Simulation summary

Experimentally, GdRh2 (Fd-3m) has a = 7.514 Å (C15 Cu2Mg type). At the DFT-HSE06 level, GdRh2 (Fd-3m) shows a lattice parameter a of 7.508 angstrom.

Measurements on VBiO4 (I41/a) find a = 5.147, c = 11.722 Å (tetragonal scheelite type). At the revTPSS level, tetragonal scheelite VBiO4 (I41/a) shows a lattice parameter a of 5.132 angstrom and a unit cell dimension c of 11.625 angstrom.